Simulation summary

Within DD-RSH-CAM, iridium substituting for niobium (Ir<sub>Nb</sub>) in ferroelectric LiNbO<sub>3</sub> (remark: a charge may not be stable) is found to have a ZPL position for hole capture by a center of charge -1 of 3.22 eV, a Franck–Condon relaxation energy on hole trapping by the -1 charge state of 0.95 eV, a mean phonon energy ħω for hole capture at q = -1 of 84 meV, a HR factor S, lower limit (h⁺ capture, charge state -1) of 11.3, a classical nonradiative hole-trapping barrier (defect charge -1 before capture) of 1.36 eV and an emission peak energy for radiative hole capture in charge state -1 of 2.27 eV.
Within HSE06, silver substituting for aluminum (Ag<sub>Al</sub>) in tetragonal ordered In<sub>0.5</sub>Al<sub>0.5</sub>P (P-4m2) is found to have a zero-phonon energy for electron capture at a centre of charge -1 of 1.28 eV, a lattice relaxation energy for electron capture by the -1 charge state of 0.14 eV, a mean energy of the phonons coupled to electron capture by a center of charge -1 of 31 meV, a lower bound on the Huang–Rhys factor S for electron capture in charge state -1 of 4.5, a classical barrier for nonradiative electron capture in the -1 charge state of 2.33 eV and an E<sub>em</sub> (radiative e⁻ capture, initial charge -1) of 1.14 eV.
Within DD-RSH-CAM, phosphorus substituting for selenium (P<sub>Se</sub>) in cubic ordered Mg<sub>0.125</sub>Zn<sub>0.875</sub>Se (F-43m) (an ordered alloy, on the 16e site with 3 Zn + 1 Mg neighbours at a mean 2.47 Å) (remark: a lower state may be missing; this method missed its lab check on levels) is found to have a zero-phonon energy for electron capture at a centre of charge 0 of 2.18 eV, a lattice relaxation energy for electron capture by the 0 charge state of 0.50 eV, a mean energy of the phonons coupled to electron capture by a center of charge 0 of 33 meV, a lower bound on the Huang–Rhys factor S for electron capture in charge state 0 of 15.2, a classical barrier for nonradiative electron capture in the 0 charge state of 1.43 eV and an E<sub>em</sub> (radiative e⁻ capture, initial charge 0) of 1.69 eV.
Tantalum substituting for zinc (Ta<sub>Zn</sub>) in tetragonal ordered Mg<sub>0.5</sub>Zn<sub>0.5</sub>Se (P-4m2) (an ordered alloy) was studied in r2SCAN+rVV10 with HSE06 band edges, where its zero-phonon energy for electron capture at a centre of charge +2 equals 1.70 eV, its lattice relaxation energy for electron capture by the +2 charge state equals 0.37 eV, its mean energy of the phonons coupled to electron capture by a center of charge +2 equals 30 meV, its lower bound on the Huang–Rhys factor S for electron capture in charge state +2 equals 12.6, its classical barrier for nonradiative electron capture in the +2 charge state equals 1.19 eV and its emission linewidth at room temperature for electron capture by the +2 charge state equals 0.34 eV.
Nickel in an interstitial position (Ni<sub>i</sub>) in zinc-blende InAs (F-43m) was studied in DD-RSH-CAM (remark: a lower state may be missing; this method missed its lab check on levels), where its ZPL position for hole capture by a center of charge +1 equals 0.33 eV, its Franck–Condon relaxation energy on hole trapping by the +1 charge state equals 0.25 eV, its mean phonon energy ħω for hole capture at q = +1 equals 20 meV, its HR factor S, lower limit (h⁺ capture, charge state +1) equals 12.5 and its classical nonradiative hole-trapping barrier (defect charge +1 before capture) equals 0.01 eV.
Within HSE06, tungsten substituting for aluminum (W<sub>Al</sub>) in normal spinel MgAl<sub>2</sub>O<sub>4</sub> is found to have a ZPL position for hole capture by a center of charge 0 of 4.04 eV, a Franck–Condon relaxation energy on hole trapping by the 0 charge state of 1.15 eV, a mean phonon energy ħω for hole capture at q = 0 of 83 meV, a HR factor S, lower limit (h⁺ capture, charge state 0) of 13.8, a classical nonradiative hole-trapping barrier (defect charge 0 before capture) of 1.82 eV and an emission peak energy for radiative hole capture in charge state 0 of 2.89 eV.
Iodine substituting for selenium (I<sub>Se</sub>) in monoclinic As<sub>2</sub>Se<sub>3</sub> (on the 4e site with 2 As neighbours at a mean 2.43 Å) was studied in r2SCAN+rVV10 with HSE06 band edges (remark: this method missed its lab check on levels), where its ZPL position for hole capture by a center of charge 0 equals 1.08 eV, its Franck–Condon relaxation energy on hole trapping by the 0 charge state equals 0.37 eV, its mean phonon energy ħω for hole capture at q = 0 equals 11 meV, its HR factor S, lower limit (h⁺ capture, charge state 0) equals 33.4, its classical nonradiative hole-trapping barrier (defect charge 0 before capture) equals 0.34 eV and its free-to-bound emission linewidth at room temperature (hole capture in charge state 0) equals 0.33 eV.
Within DD-RSH-CAM, iron substituting for zinc (Fe<sub>Zn</sub>) in cubic ordered ZnSe<sub>0.25</sub>S<sub>0.75</sub> (P-43m) (an ordered alloy) (remark: this method missed its lab check on levels) is found to have a zero-phonon energy for electron capture at a centre of charge +1 of 2.70 eV, a lattice relaxation energy for electron capture by the +1 charge state of 0.36 eV, a mean energy of the phonons coupled to electron capture by a center of charge +1 of 37 meV, a lower bound on the Huang–Rhys factor S for electron capture in charge state +1 of 9.9, a classical barrier for nonradiative electron capture in the +1 charge state of 3.74 eV and an E<sub>em</sub> (radiative e⁻ capture, initial charge +1) of 2.33 eV.
Within DD-RSH-CAM, Mn on B's site in BN (F-43m) (remark: this method missed its lab check on levels) is found to have a zero-phonon energy for electron capture at a centre of charge 0 of 3.52 eV, a lattice relaxation energy for electron capture by the 0 charge state of 0.59 eV, a mean energy of the phonons coupled to electron capture by a center of charge 0 of 134 meV, a lower bound on the Huang–Rhys factor S for electron capture in charge state 0 of 4.4, a classical barrier for nonradiative electron capture in the 0 charge state of 3.60 eV and an E<sub>em</sub> (radiative e⁻ capture, initial charge 0) of 2.93 eV.
Gadolinium substituting for tin (Gd<sub>Sn</sub>) in ordered inverse spinel Zn<sub>2</sub>SnO<sub>4</sub> (P4<sub>1</sub>22) was studied in DD-RSH-CAM (remark: a charge may not be stable; this method missed its lab check on levels), where its zero-phonon energy for electron capture at a centre of charge 0 equals 2.88 eV, its lattice relaxation energy for electron capture by the 0 charge state equals 1.48 eV, its mean energy of the phonons coupled to electron capture by a center of charge 0 equals 44 meV, its lower bound on the Huang–Rhys factor S for electron capture in charge state 0 equals 33.7, its classical barrier for nonradiative electron capture in the 0 charge state equals 0.33 eV and its E<sub>em</sub> (radiative e⁻ capture, initial charge 0) equals 1.40 eV.
Pd on Al's site in Al8SbAs7 (F-43m) (an ordered alloy, on the 16e site with 3 As + 1 Sb neighbours at a mean 2.49 Å) was studied in DD-RSH-CAM (remark: a lower state may be missing), where its ZPL position for hole capture by a center of charge -1 equals 0.96 eV, its Franck–Condon relaxation energy on hole trapping by the -1 charge state equals 0.21 eV, its mean phonon energy ħω for hole capture at q = -1 equals 27 meV, its HR factor S, lower limit (h⁺ capture, charge state -1) equals 7.8, its classical nonradiative hole-trapping barrier (defect charge -1 before capture) equals 0.69 eV and its emission peak energy for radiative hole capture in charge state -1 equals 0.76 eV.
Within r2SCAN with HSE06 band edges, phosphorus substituting for nitrogen (P<sub>N</sub>) in monoclinic Al<sub>7</sub>BN<sub>8</sub> (Cm) (an ordered alloy, on the 2a site with 1 B + 3 Al neighbours at a mean 1.83 Å) is found to have a zero-phonon energy for electron capture at a centre of charge +2 of 3.59 eV, a lattice relaxation energy for electron capture by the +2 charge state of 2.10 eV, a mean energy of the phonons coupled to electron capture by a center of charge +2 of 48 meV, a lower bound on the Huang–Rhys factor S for electron capture in charge state +2 of 43.8, a classical barrier for nonradiative electron capture in the +2 charge state of 0.27 eV and an emission linewidth at room temperature for electron capture by the +2 charge state of 0.87 eV.
Within r2SCAN+rVV10 with HSE06 band edges, titanium substituting for magnesium (Ti<sub>Mg</sub>) in cubic ordered Mg<sub>0.75</sub>Cd<sub>0.25</sub>Te (P-43m) (an ordered alloy) (remark: this method missed its lab check on levels) is found to have a zero-phonon energy for electron capture at a centre of charge +1 of 1.44 eV, a lattice relaxation energy for electron capture by the +1 charge state of 0.25 eV, a mean energy of the phonons coupled to electron capture by a center of charge +1 of 24 meV, a lower bound on the Huang–Rhys factor S for electron capture in charge state +1 of 10.8, a classical barrier for nonradiative electron capture in the +1 charge state of 1.39 eV and an emission linewidth at room temperature for electron capture by the +1 charge state of 0.28 eV.
Within r2SCAN+rVV10 with HSE06 band edges, gallium substituting for antimony (Ga<sub>Sb</sub>) in monoclinic BiSbTe<sub>3</sub> (P2/m) (an ordered alloy) (remark: an unsure finite-size correction; a lower state may be missing; this method missed its lab check on levels) is found to have a ZPL position for hole capture by a center of charge -2 of 0.38 eV, a Franck–Condon relaxation energy on hole trapping by the -2 charge state of 0.13 eV and a classical nonradiative hole-trapping barrier (defect charge -2 before capture) of 0.12 eV.
Within r2SCAN with HSE06 band edges, niobium substituting for lead (Nb<sub>Pb</sub>) in rhombohedral ordered PbZr<sub>0.5</sub>Ti<sub>0.5</sub>O<sub>3</sub> (R3m) (on the 3a site with 9 O neighbours at a mean 2.77 Å) (remark: a lower state may be missing) is found to have a ZPL position for hole capture by a center of charge +2 of 2.50 eV, a Franck–Condon relaxation energy on hole trapping by the +2 charge state of 1.01 eV, a mean phonon energy ħω for hole capture at q = +2 of 66 meV, a classical nonradiative hole-trapping barrier (defect charge +2 before capture) of 0.54 eV and a free-to-bound emission linewidth at room temperature (hole capture in charge state +2) of 0.66 eV.
Platinum in an interstitial position (Pt<sub>i</sub>) in zinc-blende BP (F-43m) was studied in r2SCAN with HSE06 band edges (remark: a lower state may be missing), where its zero-phonon energy for electron capture at a centre of charge +1 equals 1.43 eV.
Chromium substituting for germanium (Cr<sub>Ge</sub>) in triclinic ordered GeSe<sub>0.75</sub>S<sub>0.25</sub> (P-1) (an ordered alloy, on the 2i site with 1 S + 2 Se neighbours at a mean 2.53 Å) was studied in r2SCAN+rVV10 with HSE06 band edges (remark: this method missed its lab check on levels), where its ZPL position for hole capture by a center of charge -1 equals 1.14 eV, its Franck–Condon relaxation energy on hole trapping by the -1 charge state equals 0.22 eV, its mean phonon energy ħω for hole capture at q = -1 equals 19 meV, its HR factor S, lower limit (h⁺ capture, charge state -1) equals 11.9, its classical nonradiative hole-trapping barrier (defect charge -1 before capture) equals 0.96 eV and its free-to-bound emission linewidth at room temperature (hole capture in charge state -1) equals 0.26 eV.
Lithium substituting for yttrium (Li<sub>Y</sub>) in yttrium aluminum garnet (Y<sub>3</sub>Al<sub>5</sub>O<sub>12</sub>) was studied in r2SCAN with HSE06 band edges + a polaron self-interaction correction, where its zero-phonon energy for electron capture at a centre of charge -1 equals 4.02 eV, its lattice relaxation energy for electron capture by the -1 charge state equals 1.28 eV, its mean energy of the phonons coupled to electron capture by a center of charge -1 equals 67 meV, its lower bound on the Huang–Rhys factor S for electron capture in charge state -1 equals 19.0, its classical barrier for nonradiative electron capture in the -1 charge state equals 1.47 eV and its emission linewidth at room temperature for electron capture by the -1 charge state equals 0.74 eV.
Ce on Ge's site in alpha-quartz GeO2 (P3121) was studied in HSE06 (remark: a charge may not be stable; not checked against measurements), where its zero-phonon energy for electron capture at a centre of charge +1 equals 4.59 eV, its lattice relaxation energy for electron capture by the +1 charge state equals 2.12 eV, its mean energy of the phonons coupled to electron capture by a center of charge +1 equals 44 meV, its classical barrier for nonradiative electron capture in the +1 charge state equals 0.72 eV, its E<sub>em</sub> (radiative e⁻ capture, initial charge +1) equals 2.47 eV and its emission linewidth at room temperature for electron capture by the +1 charge state equals 0.87 eV.
Ruthenium substituting for aluminum (Ru<sub>Al</sub>) in cubic ordered Ga<sub>0.75</sub>Al<sub>0.25</sub>P (P-43m) (an ordered alloy) was studied in r2SCAN with HSE06 band edges, where its zero-phonon energy for electron capture at a centre of charge +1 equals 1.16 eV, its lattice relaxation energy for electron capture by the +1 charge state equals 0.20 eV, its mean energy of the phonons coupled to electron capture by a center of charge +1 equals 30 meV, its lower bound on the Huang–Rhys factor S for electron capture in charge state +1 equals 6.9, its classical barrier for nonradiative electron capture in the +1 charge state equals 1.13 eV and its emission linewidth at room temperature for electron capture by the +1 charge state equals 0.25 eV.
Zinc in an interstitial position (Zn<sub>i</sub>) in zinc-blende CdTe (F-43m) was studied in DD-RSH-CAM (remark: a lower state may be missing; a charge may not be stable; this method missed its lab check on levels), where its ZPL position for hole capture by a center of charge +1 equals 1.54 eV, its Franck–Condon relaxation energy on hole trapping by the +1 charge state equals 0.31 eV, its mean phonon energy ħω for hole capture at q = +1 equals 16 meV, its HR factor S, lower limit (h⁺ capture, charge state +1) equals 19.5, its classical nonradiative hole-trapping barrier (defect charge +1 before capture) equals 1.23 eV and its emission peak energy for radiative hole capture in charge state +1 equals 1.23 eV.
Within r2SCAN with HSE06 band edges, iron substituting for germanium (Fe<sub>Ge</sub>) in zinc-blende Ge<sub>0.5</sub>Si<sub>0.5</sub> (remark: this method missed its lab check on levels) is found to have a ZPL position for hole capture by a center of charge -1 of 0.58 eV.
Within r2SCAN+rVV10 with HSE06 band edges, K on Al's site in Al2SbAs (P-4m2) (an ordered alloy) is found to have a ZPL position for hole capture by a center of charge -1 of 0.70 eV.
Bromine substituting for phosphorus (Br<sub>P</sub>) in zinc-blende GaP (F-43m) was studied in HSE06, where its ZPL position for hole capture by a center of charge +1 equals 1.64 eV, its Franck–Condon relaxation energy on hole trapping by the +1 charge state equals 0.08 eV, its emission peak energy for radiative hole capture in charge state +1 equals 1.56 eV and its free-to-bound emission linewidth at room temperature (hole capture in charge state +1) equals 0.15 eV.
Within r2SCAN with HSE06 band edges, platinum substituting for hafnium (Pt<sub>Hf</sub>) in tetragonal HfSiO<sub>4</sub> (I4<sub>1</sub>/amd) is found to have a ZPL position for hole capture by a center of charge -2 of 4.03 eV, a Franck–Condon relaxation energy on hole trapping by the -2 charge state of 1.08 eV, a mean phonon energy ħω for hole capture at q = -2 of 62 meV, a classical nonradiative hole-trapping barrier (defect charge -2 before capture) of 2.00 eV and a free-to-bound emission linewidth at room temperature (hole capture in charge state -2) of 0.67 eV.
Ruthenium substituting for zirconium (Ru<sub>Zr</sub>) in orthorhombic PbZrO<sub>3</sub> (Pbam) was studied in r2SCAN with HSE06 band edges, where its zero-phonon energy for electron capture at a centre of charge +1 equals 2.12 eV, its lattice relaxation energy for electron capture by the +1 charge state equals 0.74 eV, its mean energy of the phonons coupled to electron capture by a center of charge +1 equals 71 meV, its lower bound on the Huang–Rhys factor S for electron capture in charge state +1 equals 10.5, its classical barrier for nonradiative electron capture in the +1 charge state equals 0.65 eV and its emission linewidth at room temperature for electron capture by the +1 charge state equals 0.57 eV.
Within HSE06, gold substituting for aluminum (Au<sub>Al</sub>) in cubic ordered AlSb<sub>0.75</sub>As<sub>0.25</sub> (P-43m) (an ordered alloy) is found to have a ZPL position for hole capture by a center of charge -2 of 0.89 eV, a Franck–Condon relaxation energy on hole trapping by the -2 charge state of 0.12 eV, a mean phonon energy ħω for hole capture at q = -2 of 27 meV, a HR factor S, lower limit (h⁺ capture, charge state -2) of 4.5, a classical nonradiative hole-trapping barrier (defect charge -2 before capture) of 1.23 eV and an emission peak energy for radiative hole capture in charge state -2 of 0.77 eV.
Indium substituting for tantalum (In<sub>Ta</sub>) in ferroelectric LiTaO<sub>3</sub> was studied in r2SCAN with HSE06 band edges, where its zero-phonon energy for electron capture at a centre of charge +2 equals 3.86 eV, its lattice relaxation energy for electron capture by the +2 charge state equals 3.16 eV, its mean energy of the phonons coupled to electron capture by a center of charge +2 equals 47 meV, its lower bound on the Huang–Rhys factor S for electron capture in charge state +2 equals 66.8 and its classical barrier for nonradiative electron capture in the +2 charge state equals 0.04 eV.
Within r2SCAN+rVV10 with HSE06 band edges, chromium in an interstitial position (Cr<sub>i</sub>) in orthorhombic Sb<sub>2</sub>Se<sub>3</sub> (Pnma) (remark: a lower state may be missing) is found to have a ZPL position for hole capture by a center of charge +2 of 0.85 eV, a Franck–Condon relaxation energy on hole trapping by the +2 charge state of 0.42 eV, a mean phonon energy ħω for hole capture at q = +2 of 15 meV, a HR factor S, lower limit (h⁺ capture, charge state +2) of 27.6, a classical nonradiative hole-trapping barrier (defect charge +2 before capture) of 0.11 eV and a free-to-bound emission linewidth at room temperature (hole capture in charge state +2) of 0.35 eV.
Within HSE06, Ta on Al's site in GaAl3P4 (P-43m) (an ordered alloy) is found to have a ZPL position for hole capture by a center of charge 0 of 1.26 eV, a Franck–Condon relaxation energy on hole trapping by the 0 charge state of 0.14 eV, a mean phonon energy ħω for hole capture at q = 0 of 44 meV, a HR factor S, lower limit (h⁺ capture, charge state 0) of 3.2, a classical nonradiative hole-trapping barrier (defect charge 0 before capture) of 2.21 eV and an emission peak energy for radiative hole capture in charge state 0 of 1.12 eV.
Cobalt in an interstitial position (Co<sub>i</sub>) in rhombohedral BaTiO<sub>3</sub> was studied in DD-RSH-CAM (remark: a lower state may be missing; this method missed its lab check on levels), where its zero-phonon energy for electron capture at a centre of charge +3 equals 3.21 eV, its lattice relaxation energy for electron capture by the +3 charge state equals 1.41 eV, its mean energy of the phonons coupled to electron capture by a center of charge +3 equals 81 meV, its lower bound on the Huang–Rhys factor S for electron capture in charge state +3 equals 17.4, its classical barrier for nonradiative electron capture in the +3 charge state equals 0.57 eV and its E<sub>em</sub> (radiative e⁻ capture, initial charge +3) equals 1.80 eV.
Manganese substituting for tungsten (Mn<sub>W</sub>) in monoclinic WO<sub>3</sub> (P2<sub>1</sub>/c) was studied in r2SCAN with HSE06 band edges (remark: this method missed its lab check on levels), where its zero-phonon energy for electron capture at a centre of charge -1 equals 1.80 eV, its lattice relaxation energy for electron capture by the -1 charge state equals 1.08 eV, its mean energy of the phonons coupled to electron capture by a center of charge -1 equals 75 meV, its lower bound on the Huang–Rhys factor S for electron capture in charge state -1 equals 14.3, its classical barrier for nonradiative electron capture in the -1 charge state equals 0.12 eV and its emission linewidth at room temperature for electron capture by the -1 charge state equals 0.71 eV.